Simulation summary

Formula	Space group	Case	Theory	Work function [eV]
trigonal Ba2Zr6N9 (0001) surface	#162	-	r2SCAN	2.56
tetragonal TiTaAl2 (101) surface	#139	-	PBEsol	3.82
tetragonal CoPd (100) surface	#129	-	r2SCAN	4.50
trigonal Sc2WOs3 (11-20) surface	#164	-	r2SCAN	4.40
rhombohedral CaZrSb2 (10-14) surface	#166	-	r2SCAN	4.17
Li2PtGa	F-43m	(210) surface	r2SCAN	3.45
trigonal CoPt2 (0001) surface	#164	-	r2SCAN	4.97
orthorhombic Y2PdSn6 (150) surface	#65	-	r2SCAN	3.84
hexagonal MgWN2 (0001) surface	#187	-	r2SCAN	3.33
monoclinic Hf6Ag2Hg4N3 (001) surface	#12	-	r2SCAN	4.47
orthorhombic CaPtGa2 (041) surface	#63	-	r2SCAN	3.54
K2Pt8P	Amm2	(140) surface	PBEsol	4.30
tetragonal Lu5Ag2Sb (100) surface	#140	-	r²SCAN+rVV10	3.35
orthorhombic ScIr3Ga2 (151) surface	#65	-	r2SCAN	4.60
orthorhombic La2Ni2Zn (112) surface	#71	non-spin-polarized	r2SCAN	2.82
tetragonal FeNi12Ga2Sb (111) surface	#139	-	r2SCAN	4.83
TaW4	I4/mmm	(112) surface	r2SCAN	4.41
cubic Cu12Al (111) surface	#204	-	r2SCAN	4.55
Heusler Co2TiSi (331) surface	-	-	r2SCAN	3.88
tetragonal ScCoGa5 (113) surface	#123	non-spin-polarized	r2SCAN	4.33
orthorhombic Ac2OsN3 (101) surface	#71	-	r²SCAN+rVV10	1.97
Nb6O	C2/m	(001) surface	PBEsol	4.44
Cu2Cr3IrSe8	P4332	(100) surface	r2SCAN	5.44
hexagonal lanthanum disilicide (LaSi2)	#191	(21-31) surface plane	r2SCAN	3.57